Computed values

Li2MnPt2 (I4/mmm)
functional: DFT-r2SCAN
volume: 13.9 Å³ per atom